Simulation summary

| Formula | Space group | System | Theory | Remark | A_iso(³¹P) [MHz] | ³¹P anisotropic hyperfine coupling constant b (A∥ = a + 2b) [MHz] |
|---|---|---|---|---|---|---|
| 4H-carborundum | - | (Mg_Si–P_Si) defect complex, 4H polytype, charge 0, spin 1/2, on the quasi-cubic site of Si and the quasi-cubic site of Si, about C1 symmetry, nucleus: P with 4 C at 1.74 to 1.84 Å, part of the defect, 3.79 Å from the atom with the most spin | PBEsol on HSE06 geometries | the isotropic part lacks core polarization; in a test radical the isotropic part was over 25% off the all-electron value | -3.41 | 0.53 |
| zinc blende gallium monophosphide | - | Sn_P, charge +1, spin 1, about C3v symmetry, nucleus: P with 4 Ga at 2.32 to 2.37 Å, 3.99 Å from the atom with the most spin, mean of 3 alike | HSE | the ground state is unsure; the isotropic part lacks core polarization | 2.85 | 5.22 |
| zinc blende indium monophosphide | F-43m | (N_P–V_P) defect complex, charge 0, spin 1/2, about C1 symmetry, nucleus: P with 4 In at 2.54 to 2.64 Å, 2.64 Å from the atom with the most spin, mean of 2 alike | PBEsol on HSE06 geometries | this charge is never the stable one; the isotropic part lacks core polarization; in a test radical the isotropic part was over 25% off the all-electron value | 162 | 18.3 |
| wurtzite gallium mononitride | - | (Mg_Ga–P_N) defect complex, charge 0, spin 1/2, about C3v symmetry, nucleus: P with 3 Ga at 2.23 Å and 1 Mg at 2.49 Å, part of the defect and with the most spin | DD-PBE0 on HSE06 geometries | the isotropic part lacks core polarization | 141 | 208 |